First-principles data

Compound; Space group; Case; Theory; Remark; Result
AgCuBa; P-6m2, #187; -; r2SCAN meta-GGA; -; net magnetization 0.00 Bohr magnetons per atom
BaNd3ON3; P4/mmm; -; r2SCAN meta-GGA; -; formation energy per atom -1.80 eV atom⁻¹
Pd2MnAs; Fm-3m, #225; -; r2SCAN meta-GGA; -; "rms Fermi velocity 6.30 10⁵ m/s; majority-spin plasma frequency squared minus minority-spin plasma frequency squared 7.7 eV²"
Cs2RbInF6; Fm-3m; -; r2SCAN, of the electrons alone, at long wavelengths; -; "refractive index n 1.470; refractive index anisotropy (Δn) 0.000"
zircon-type YAsO4; I41/amd; temperature: 300, grain: 20; r2SCAN meta-GGA; -; "r2SCAN Boltzmann-transport lattice thermal conductivity κ_l along the best-conducting direction at 300 K 17.93 W m⁻¹ K⁻¹; mean κ_lat at 300 K with no phonon–isotope scattering (r2SCAN phonon BTE) 13.41 W m⁻¹ K⁻¹; r2SCAN BTE 4ph share of heat-carrying phonon scattering at T = 300 K 5 %; phonon mean free path at which the normalized cumulative κ_L reaches 0.5 (BTE with r2SCAN, T = 300 K) 35.9 nm"
CdOHF; P2_12_12_1, #19; -; r2SCAN meta-GGA; -; V/N 11.5 Å³ per atom
Ni2LuB2C; I4/mmm, #139; -; DFT-LDA; -; "1/α at 30.4 nm (TDDFT) 10.6 nm; 1/α at 58.4 nm (TDDFT) 10.6 nm; TDDFT reflectance at 30.4 nm 2.45 %; TDDFT reflectance at 58.4 nm 11.3 %"
La3ScBi2Sb3; P63/mcm; wavelength: 633, thickness: 10; r2SCAN+rVV10, for the best-conducting or the mean polarisation; above a zero of ε1 at 1.33 eV that is too damped to count; lowest plasmon resonance energy (max-conductivity or avg. polarization) 13.93 eV
Pt2K; Fd-3m, #227; -; GGA-PBE; -; "ρ_calc 11.89 g/cm^3; energy relative to the most stable decomposition products -186 meV atom⁻¹; cohesive energy 4.17 eV atom⁻¹; total density of states (TDOS) at E_F 0.41 per eV per atom"
ScVB4; Immm; -; r2SCAN meta-GGA; -; net magnetization 0.00 Bohr magnetons per atom
Sn2PbCa3; P4/mmm, #123; -; r2SCAN meta-GGA; -; formation energy per atom -0.68 eV atom⁻¹
MoLiRb5O6; P-4m2, #115; nonmagnetic calculation; r2SCAN meta-GGA; -; V/N 25.3 Å³ per atom